Ni6CuAl5 [Immm] was studied in r2SCAN, where its enthalpy of formation equals -0.57 eV per atom. Within r2SCAN, Ti5Nb5P6 [Amm2] is found to have a shortest Ti–P bond length of 2.49 Å, a shortest Nb–P bond length of 2.51 Å and a minimum Ti–Ti interatomic distance of 2.54 Å. rhombohedral graphite (C) [No. 166] was studied in r2SCAN+rVV10, where its interband imaginary permittivity ε″ at 0.5 eV equals 19, its interband imaginary permittivity ε″ at 0.75 eV equals 13, its interband imaginary permittivity ε″ at 1 eV equals 9.8, its interband imaginary permittivity ε″ at 1.25 eV equals 8.0, its interband imaginary permittivity ε″ at 1.5 eV equals 6.9 and its interband imaginary permittivity ε″ at 2 eV equals 5.8. Within r2SCAN, CuWO<sub>3</sub>F<sub>2</sub> [No. 11] is found to have an average partial charge on copper by Bader partitioning of 1.40 e, an average partial charge on tungsten by Bader partitioning of 3.18 e, an average partial charge on oxygen by Bader partitioning of -1.04 e and an average partial charge on fluorine by Bader partitioning of -0.73 e.